DFT results

[r²SCAN] Ag1 Bi1 Br2 Cl4 Fr2 in I4/mmm, #139: directional harmonic mean hole mass ⟨1/mh*⟩⁻¹ = 0.397 mₑ, maximum zone-centre vibrational frequency of the computational cell = 248.1 1/cm
[GGA-PBEsol] Al2 C1 O1 in P-4m2, #115: atomic volume = 11.1 Å³ per atom
[HSE] AgSnGaF6 in P312, at 10 GPa: calculated lowest direct bandgap = 3.978 eV
[r²SCAN] Al3BP3As in Pmm2, +0.75% biaxial strain in the (001) plane: maximum distance from As to its first-shell neighbors = 2.410 Å, out-of-plane strain normal to (001) = -0.595 %
[optB88-vdW] Cs1 In2 K1 O2 in Cm, #8, sheared by +3.6% between the [001] and [010] axes: total energy per atom referenced to zero strain = 1.879 meV/atom, τ_shear = 0.629 GPa
[PET-OMAD-S (machine-learned potential)] Ge3 Si5 in R3m, #160, +0.8% strain applied along the [0001] axis: lowest zone-centre optic mode frequency (negative when imaginary) = 55.45 1/cm
[LDA] Ag2 Co1 Cu1 N2 Sr4 in I4/mmm, #139 (remark: doubtful: it includes the strain energy of another functional's geometry): formation energy per atom = -0.46 eV atom⁻¹
[SCAN+rVV10] LaTaN2S in P4mm: formation energy per atom = -1.74 eV atom⁻¹
[vdW-DF2] Rh3PtGa2 in P-3m1: electronic density of states near the Fermi level (within about 0.2 eV) = 0.563 states/eV per atom
[r²SCAN] Pt3 Rh1 in Pm-3m, #221: electronic density of states near the Fermi level (within about 0.2 eV) = 1.743 states/eV per atom, Fermi velocity averaged over the Fermi surface = 3.190 10⁵ m/s
[GGA-PBEsol] C2 Co1 Sc1 in Amm2, #38: atomic volume = 10.2 Å³ per atom
[r²SCAN] Bi2 Sb1 Y3 in P-3m1, #164: electronic density of states near the Fermi level (within about 0.2 eV) = 0.116 states/eV per atom
[HSE] Au2 Ba4 O1 S7 Sr1 in Cm, #8: calculated VBM–CBM gap = 1.14 eV
[HSE] S5 Se3 Sn3 V1 in Pm, #6: calculated VBM–CBM gap = 0.00 eV
[HSE] Sc2 Se1 in P4/nmm, #129, at the lattice parameters of Sc2S: calculated VBM–CBM gap = 0.00 eV
[HSE] Bi1 Co2 K3 O6 in C2/m, #12 (remark: not the ground state): atomic volume = 13.6 Å³ per atom